DFT results

| crystal | space group | functional | result |
|---|---|---|---|
| TaRu7 | P-6m2 | r2SCAN | mean Bader effective charge QB of Ta 1.38 e; mean Bader effective charge QB of Ru -0.20 e |
| orthorhombic Ca2RhPtP2 | Pmc21 | r2SCAN | mean Bader effective charge QB of Ca 1.43 e; mean Bader effective charge QB of Rh -0.60 e; mean Bader effective charge QB of Pt -0.89 e; mean Bader effective charge QB of P -0.69 e |
| tetragonal Hf2Fe2CoIrAl2 | P-4m2 | r2SCAN | mean Bader effective charge QB of Hf 1.54 e; mean Bader effective charge QB of Fe -0.97 e; mean Bader effective charge QB of Co -1.63 e; mean Bader effective charge QB of Ir -2.88 e; mean Bader effective charge QB of Al 1.69 e |
| Pd5InGe | P4/mmm | r2SCAN | mean Bader effective charge QB of Pd -0.27 e; mean Bader effective charge QB of In 0.84 e; mean Bader effective charge QB of Ge 0.52 e |
| rhombohedral TlBiZn2Cl8 | R-3 | r²SCAN+rVV10 | mean Bader effective charge QB of Tl 0.82 e; mean Bader effective charge QB of Bi 1.79 e; mean Bader effective charge QB of Zn 1.17 e; mean Bader effective charge QB of Cl -0.62 e |
| Mg2Au5Zn | Pbam | r2SCAN | mean Bader effective charge QB of Mg 1.64 e; mean Bader effective charge QB of Au -0.77 e; mean Bader effective charge QB of Zn 0.56 e |
| PtAlRhO6 | P-31c | r2SCAN | mean Bader effective charge QB of Pt 1.74 e; mean Bader effective charge QB of Al 2.59 e; mean Bader effective charge QB of Rh 1.76 e; mean Bader effective charge QB of O -1.02 e |
| tetragonal Rh2PdIn4 | I4/mmm | r2SCAN | mean Bader effective charge QB of Rh -0.77 e; mean Bader effective charge QB of Pd -0.67 e; mean Bader effective charge QB of In 0.55 e |
| triclinic C10H14N2O4S | P-1 | r²SCAN+rVV10 | mean Bader effective charge QB of C 0.58 e; mean Bader effective charge QB of H 0.08 e; mean Bader effective charge QB of O -1.19 e; mean Bader effective charge QB of N -1.32 e; mean Bader effective charge QB of S 0.40 e |
| cubic ScRu2Sb | Fm-3m | r2SCAN | mean Bader effective charge QB of Sc 1.51 e; mean Bader effective charge QB of Ru -0.83 e; mean Bader effective charge QB of Sb 0.15 e |
| monoclinic Mg(HSO4)2·H2O | P21/c | r²SCAN+rVV10 | mean Bader effective charge QB of Mg 1.80 e; mean Bader effective charge QB of H 0.65 e; mean Bader effective charge QB of S 4.10 e; mean Bader effective charge QB of O -1.40 e |
| orthorhombic NdAsS | Pnma | r2SCAN | mean Bader effective charge QB of Nd 1.85 e; mean Bader effective charge QB of As -0.54 e; mean Bader effective charge QB of S -1.31 e |
| tetragonal Rb2MnSbF6 | I4/mmm | r²SCAN+U | mean Bader effective charge QB of Rb 0.91 e; mean Bader effective charge QB of Mn 1.66 e; mean Bader effective charge QB of Sb 1.53 e; mean Bader effective charge QB of F -0.83 e |
| EuIr2P2 | P3221 | r2SCAN | mean Bader effective charge QB of Eu 1.45 e; mean Bader effective charge QB of Ir -0.52 e; mean Bader effective charge QB of P -0.21 e |
| orthorhombic RbMnScS3 | Cmcm | r2SCAN | mean Bader effective charge QB of Rb 0.84 e; mean Bader effective charge QB of Mn 1.12 e; mean Bader effective charge QB of Sc 1.87 e; mean Bader effective charge QB of S -1.28 e |
| monoclinic RbLiTlI3 | P21/m | r²SCAN+rVV10 | mean Bader effective charge QB of Rb 0.83 e; mean Bader effective charge QB of Li 0.89 e; mean Bader effective charge QB of Tl 0.57 e; mean Bader effective charge QB of I -0.77 e |
| Ta13Sn3 | Amm2 | r2SCAN | mean Bader effective charge QB of Ta 0.17 e; mean Bader effective charge QB of Sn -0.72 e |
| orthorhombic Hf2Zr3Cu3 | Immm | r2SCAN | mean Bader effective charge QB of Hf 0.17 e; mean Bader effective charge QB of Zr 1.18 e; mean Bader effective charge QB of Cu -1.29 e |
| Ta2Nb2Pd | I4/mmm | r2SCAN | mean Bader effective charge QB of Ta 0.49 e; mean Bader effective charge QB of Nb 0.14 e; mean Bader effective charge QB of Pd -1.26 e |
| monoclinic Ca2LaYS4 | P2/m | r2SCAN | mean Bader effective charge QB of Ca 1.45 e; mean Bader effective charge QB of La 1.61 e; mean Bader effective charge QB of Y 1.82 e; mean Bader effective charge QB of S -1.59 e |
| orthorhombic BaYCuO3 | Cmcm | r2SCAN | mean Bader effective charge QB of Ba 1.50 e; mean Bader effective charge QB of Y 2.20 e; mean Bader effective charge QB of Cu 0.45 e; mean Bader effective charge QB of O -1.38 e |
| monoclinic Ni6Cu5Sb | P2/m | r2SCAN | mean Bader effective charge QB of Ni -0.08 e; mean Bader effective charge QB of Cu 0.03 e; mean Bader effective charge QB of Sb 0.33 e |
| triclinic C11H11CdN3O8 | P-1 | r²SCAN+rVV10 | mean Bader effective charge QB of Cd 1.38 e; mean Bader effective charge QB of C 0.50 e; mean Bader effective charge QB of O -1.06 e; mean Bader effective charge QB of N -0.76 e; mean Bader effective charge QB of H 0.35 e |
| PdCu5Ge2 | Pbam | r2SCAN | mean Bader effective charge QB of Pd -0.43 e; mean Bader effective charge QB of Cu 0.08 e; mean Bader effective charge QB of Ge 0.01 e |